Formula, System, Functional, Remark, Result
4H-silicon carbide, "(H_i–As_Si) defect complex, ground-state configuration in each charge state", DD-r²SCAN, the pair may not be bound; not checked against measurements, "lowest diagonal component of the elastic dipole tensor in its principal axes, for charge state +2 and a Fermi level at the valence band edge (positive if it swells the crystal) 0.9 eV; elastic dipole P_mid (intermediate eigenvalue, positive for outward expansion of the crystal), charge +2, EF = VBM 5.7 eV; largest principal value of the elastic dipole tensor in charge state +2 with the Fermi level at the VBM (positive for lattice expansion) 11.8 eV"
ferroelectric orthorhombic hafnium oxide, "(V_O–C_O) defect complex, minimum-energy geometry along the jump path", PBEsol, a rival form or path lies close; not checked against measurements, "lowest diagonal component of the elastic dipole tensor in its principal axes, for charge state -2 and a Fermi level at the valence band edge (positive if it swells the crystal) 4.2 eV; elastic dipole P_mid (intermediate eigenvalue, positive for outward expansion of the crystal), charge -2, EF = VBM 6.9 eV; largest principal value of the elastic dipole tensor in charge state -2 with the Fermi level at the VBM (positive for lattice expansion) 12.5 eV"
hexagonal gallium nitride, "V_Ga defect, ground-state configuration in each charge state", DD-r²SCAN, the spin is unsure; not checked against measurements, "lowest diagonal component of the elastic dipole tensor in its principal axes, for charge state +1 and a Fermi level at the valence band edge (positive if it swells the crystal) 7.1 eV; elastic dipole P_mid (intermediate eigenvalue, positive for outward expansion of the crystal), charge +1, EF = VBM 9.1 eV; largest principal value of the elastic dipole tensor in charge state +1 with the Fermi level at the VBM (positive for lattice expansion) 9.1 eV"
corundum (alumina), "Ni_i defect, ground-state configuration in each charge state", DD-r²SCAN, the supercell may bias an open shell's anisotropy; not checked against measurements, "lowest diagonal component of the elastic dipole tensor in its principal axes, for charge state +1 and a Fermi level at the valence band edge (positive if it swells the crystal) 9.5 eV; elastic dipole P_mid (intermediate eigenvalue, positive for outward expansion of the crystal), charge +1, EF = VBM 12.9 eV; largest principal value of the elastic dipole tensor in charge state +1 with the Fermi level at the VBM (positive for lattice expansion) 28.8 eV"